Simulation summary

Calculations on an isolated pair of neutral S atoms (lowest electronic state found, head-on collision, by centre-of-mass energy) with scalar-relativistic r2SCAN (remark: not checked against measurements) yield a distance of closest approach (at 1 eV) of 1.476 Å, a distance of closest approach (at 3 eV) of 1.431 Å, a distance of closest approach (at 10 eV) of 1.325 Å, a distance of closest approach (at 30 eV) of 1.163 Å, a distance of closest approach (at 100 eV) of 0.918 Å and a distance of closest approach (at 300 eV) of 0.651 Å.
Calculations on gaseous NbO2F (name: fluorodioxoniobium) with binary-encounter-Bethe (BEB) theory on Hartree-Fock orbitals with an ωB97M-V threshold (remark: not checked against measurements; Hartree-Fock's electronic state may differ from DFT's) yield a peak total electron-impact ionization cross section of 7.47 Å² and an electron energy at the peak of the ionization cross section of 101 eV.
With LC-ωPBE-D3(BJ)/SMD//B3LYP-D4, we obtain for the SiF(NHSiH₃)₃ + NH₂OH reaction yielding SiF(ONH₂)(NHSiH₃)₂ + SiH₃(NH₂) in water (1 M undissociated species in pure water, implicit solvent only) (remark: checked against only a few measurements) a Gibbs energy of reaction at 25 °C of -12.7 kJ/mol.
With harmonic transition-state theory on rev-vdW-DF2, we obtain for the reaction Ru(EtCp)* + O* → Ru(cyclo[C(CHCH3)CHCHCHCH])* + OH* on Ru(10-11) (remark: this method missed its lab check on barriers; the barrier may be too low, as DFT didn't follow the whole path) a log10 of the forward rate constant in s⁻¹ (200 °C, per site at unit coverages) of -1.3, a log10 of the forward rate constant in s⁻¹ (300 °C, per site at unit coverages) of 1.2, a log10 of the forward rate constant in s⁻¹ (400 °C, per site at unit coverages) of 3.0 and a log10 of the backward rate constant in s⁻¹ (300 °C, per site at unit coverages) of 2.2.
Calculations on a 5-layer stack of BN in Ab Ba Ac Ba Ab stacking (bottom-up stacking notation, uppercase anions) with optB86b-vdW (remark: not checked against measurements) yield a theoretical band gap of 4.29 eV.
Calculations on atomic Cl/InP(110), clean surface (adsorbate density 0.68 nm^-2) with ωB97M-V//r2SCAN+rVV10 (remark: the same calculation in r2SCAN+rVV10 missed its lab check) yield an adsorption energy (negative if bound) of -2.32 eV and an adsorption energy (against half a free Cl2 molecule) of -1.06 eV.
Calculations on the reaction Zr* + 4 F* + 2 HI(g) → Zr vacancy + ZrF2I2(g) + 2 HF(g) at a top Zr atom (originally bonded to already come out onto the surface, 6.4 Å from its site, and has 6 F) on F-covered monoclinic ZrO₂(-111), 18.0 F atoms/nm² (after surface restructuring, in a cell of 1.33 nm²) with r2SCAN+rVV10 (remark: this method missed its lab check on which materials etch; the surface has many rebuilt forms, and lower ones may exist; the surface is metastable, as it has a lower form) yield an overall reaction energy per atom removed of 3.13 eV.
Calculations on polar orthorhombic (Pca21) HfO2 with Al on 6.25% of the cation sites and compensating vacancies on 1.56% of the O sites ((001) film at -2% biaxial strain, one quasi-random Hf30Al2O63 cell, single domain, axis 1 the long one and 3 along the polarization as counted from fluorite) with GGA-PBEsol (remark: not checked against measurements) yield a piezoelectric constant e33 of -0.40 C/m², a piezoelectric constant e31 of -0.34 C/m², a piezoelectric constant e32 of -1.38 C/m², a piezoelectric constant e15 of 0.07 C/m² and a piezoelectric constant e24 of 1.03 C/m².
With r2SCAN + Boltzmann transport with a constant mean free path, we obtain for LaZn₅ (P6/mmm) (at the r2SCAN equilibrium geometry) (remark: not checked against measurements) a transverse orbital magnetoresistance Δρ/ρ (averaged over three axes, with field times mean free path at 100 T nm) of 1.9 %, a transverse orbital magnetoresistance Δρ/ρ (averaged over three axes, with field times mean free path at 1000 T nm) of 43 %, a longitudinal orbital magnetoresistance Δρ/ρ (averaged over three axes, with field times mean free path at 100 T nm) of 0.76 % and a longitudinal orbital magnetoresistance Δρ/ρ (averaged over three axes, with field times mean free path at 1000 T nm) of 15 %.
With r2SCAN+rVV10, we obtain for a shorted metal-insulator-metal capacitor with RuAl(110) electrodes and a wurtzite AlN(0001) dielectric (8 cation planes thick, CsCl-type RuAl strained to fit the film, abrupt single-domain model, at the interface that the polarization points away from) (remark: not checked against measurements; the electrode is strained by up to 6.2%; an electrode reconstructed) a distance from the film's outermost cations to the electrode's first plane of 2.52 Å, a buckling of the electrode's first plane of 0.31 Å, a Bader charge of the nearer half of the electrode of 5.30 e/nm², a mean Bader charge of the film's outermost N of -2.24 e and a greatest height of the film's N beyond its outermost cations of 0.71 Å.
With ωB97M-V//ωB97X-D3(BJ), we obtain for gaseous MoMeCl3⁻ (anion of: trichloro(methyl)molybdenum) a ground-state spin multiplicity of 4.
Calculations on a Zn atom (bonded to 4 O; 3.63 Å from the defect) at an O vacancy holding one H (charge -1; as H on metal; the missing O was bonded to 2 In and 2 Zn; nearest metals Zn at 1.9 Å, Zn at 2.0 Å, In at 2.2 Å, In at 2.4 Å and Zn at 3.3 Å) in amorphous In-Zn mixed oxide with a molar In-to-Zn ratio of 1:2 with r²SCAN (remark: not checked against measurements; a learned potential made the glass; it may ionize in a larger cell; metals trap two of the electrons, and in HSE06 such forms are almost never as stable as charge +1; without the cell's charged background, about 0.2 eV higher per unit of positive charge; with the core hole its sign may differ) yield an initial-state Zn 1s binding-energy shift (relative to its element's mean in the defect-free film) of 0.03 eV and an initial-state Zn 1s binding-energy shift (relative to the same atom without the defect) of 0.06 eV.